Calculated properties

revPBE gives VAlO3 [R32] (remark: doubtful: it includes the strain energy of another functional's geometry) a formation enthalpy of -2.48 eV/atom.
PET-OMat-S (machine-learned potential) gives ordered Hf0.25Zr0.25Ti0.5Si2 [Amm2, orthorhombic] (remark: without LO-TO splitting) a highest phonon wavenumber at q = 0 (without LO–TO splitting) of 434 cm-1.
r²SCAN gives Th2Sn [I4/mcm, tetragonal] (at the lattice parameters of Th2Ge) (remark: without LO-TO splitting) a highest phonon wavenumber at q = 0 (without LO–TO splitting) of 191 cm-1.
PET-OMat-S (machine-learned potential) predicts that TaNb3C2N2 [I4/mmm] (-1% biaxial strain in the (001) plane) has a volume per atom of 11.0 Å³/atom.
MACE-MPA-0+D3(BJ) (machine-learned potential) gives InBN2 [Pmn21, orthorhombic] a bulk elastic modulus of 204 GPa.
AM05 predicts that Li2I3 [R-3c, rhombohedral] has an electronic density of states near the Fermi level (within about 0.2 eV) of 0.980 states/eV per atom.
PET-MAD-S 1.6 (machine-learned potential) predicts that InGa2AlAs4 [Pm] (+1.6% uniaxial strain along [010]) has a strain energy of 1.854 meV atom⁻¹ and a longitudinal stress in uniaxial tension (+) or compression (−) of 1.498 GPa.
LDA (VWN) predicts that an atomically thin sheet of MoTe2 has a calculated band-gap energy of 1.07 eV.
PBEsol gives Y2PF3 [Cmmm, orthorhombic] (pressure: 2 GPa) an electron band mass of 0.89 m0.
PET-OMat-S (machine-learned potential) gives MnFe2Ni9 [P4/mmm, tetragonal] a lowest Γ-point phonon frequency excluding acoustic modes (imaginary reported as negative) of 113.1 cm-1.
PBEsol gives CuPt-ordered Ga0.5Al0.5As a volume per atom of 22.8 Å³/atom.
r²SCAN predicts that HfTiIr2Si4 [Pm] (at 4.5 GPa) has an electronic density of states near the Fermi level (within about 0.2 eV) of 0.487 states/eV per atom.
PBEsol predicts that Ba2YTaF12 [C222, orthorhombic] has a unit-cell edge length a of 7.710 Å, a b lattice parameter of 11.39 Å, a length of lattice vector c of 5.583 Å, a density of 5.234 g/cm3, a ⟨dNN⟩ of 2.135 Å and a minimum first-shell coordination distance d_min of Ba of 2.611 Å.
PW91 gives TaCo2Cu [P3m1, trigonal] an electronic density of states near the Fermi level (within about 0.2 eV) of 0.951 states/eV per atom, a mean Fermi speed of 2.879 10⁵ m/s, a degree of spin polarisation around EF of -47.60 % and a maximum site-projected spin moment of 1.667 μ_B.
r²SCAN gives ordered GeZr0.5Hf0.5O3 [Pmm2, orthorhombic] (remark: doubtful: it includes the strain energy of another functional's geometry) a formation enthalpy of -2.40 eV/atom.
PBEsol predicts that matlockite-type SrFCl [P4/nmm] (+2.4% biaxial strain in the (001) plane, other dimensions held) has a ⟨dNN⟩ of 2.700 Å, a minimum first-shell coordination distance d_min of F of 2.506 Å and a maximum distance from F to its first-shell neighbors of 2.506 Å.
RPBE predicts that BTaC2 [P63mc, hexagonal] has a volume per atom of 10.8 Å³/atom.
HSE06@PBE predicts that ordered GaP0.5As0.5 [Pmn21, orthorhombic] (uniaxial [010] strain of +2.4%, laterally clamped) has a calculated min. direct gap of 1.688 eV. Experimentally, GaP0.5As0.5 (alloy, F-43m) has a smallest direct gap of 2.04 eV (polycrystal, 1e+17 carriers per cm³, 300 K, electroreflectance).
GFN1-xTB (tight binding) gives HfSi2N4 [Pm, monoclinic] a volume per atom of 12.6 Å³/atom.
PBE gives WMoSiN [Pmm2] a transverse elastic wave velocity in the polycrystal of 3.057 km s⁻¹ and a θD from the mean sound velocity of 434.6 K.
MACE-MPA-0 (machine-learned potential) gives HgZnSe2 [P3m1] a volume per atom of 27.2 Å³/atom.
PBEsol predicts that Pb2Zn2S3Se [P3m1] has a density of 5.714 g/cm3, a ⟨dNN⟩ of 2.474 Å, a unit-cell edge length a of 3.889 Å, a length of lattice vector c of 15.99 Å and a mean Pb-site bond distance (CN = 4) of 2.889 Å.
PBE gives In5AlP6 [P-4m2, tetragonal] (uniaxially strained by -2.4% along [001]) a unit-cell edge length a of 4.191 Å, a length of lattice vector c of 17.23 Å, a density of 4.319 g/cm3, a ⟨dNN⟩ of 2.528 Å, a minimum first-shell coordination distance d_min of In of 2.563 Å and a maximum distance from In to its first-shell neighbors of 2.571 Å.
r²SCAN predicts that LaIr3Si2 [P6/mmm, hexagonal] (pressure: 7.5 GPa) has a volume per atom of 16.2 Å³/atom.
PET-OMat-S+D3(BJ) (machine-learned potential) predicts that HfZrSe4 [C2/m] (+6.75% shear strain between [010] and [001]) (remark: without LO-TO splitting) has a highest phonon wavenumber at q = 0 (without LO–TO splitting) of 245 cm-1.
PBE+SOC gives Sn7Ge3Si2 [P3m1, trigonal] (remark: doubtful: it includes the strain energy of another functional's geometry) a formation enthalpy of 0.10 eV/atom.
PBE predicts that Pb2TiHfO6 [Pmm2] (-3% biaxial strain in the (001) plane, other dimensions held) has a calculated band-gap energy of 2.23 eV.
MACE-MPA-0+D3(BJ) (machine-learned potential) predicts that In3GaSe3S [P3m1] has an arithmetic mean of the Voigt and Reuss shear moduli of 18.26 GPa, a Young's modulus (Voigt–Reuss–Hill average) of 46.44 GPa, an elastic tensor component C11 of 76.04 GPa, an elastic tensor component C12 of 28.08 GPa, an elastic tensor component C13 of 13.10 GPa and an elastic tensor component C33 of 53.32 GPa.
LDA gives InGaAlN3 [P3m1, trigonal] an electron band mass of 0.15 m0.
PBE predicts that V2NP [R-3m, rhombohedral] has an electronic density of states near the Fermi level (within about 0.2 eV) of 0.707 states/eV per atom and a mean Fermi speed of 2.538 10⁵ m/s.
LDA gives Zn4Ta2O9 [P-3c1, trigonal] (-0.5% (0001) biaxial strain) a volume per atom of 10.5 Å³/atom.
MACE-MPA-0+D3(BJ) (machine-learned potential) gives BiSeCl [Pnma, orthorhombic] a volume per atom of 27.7 Å³/atom.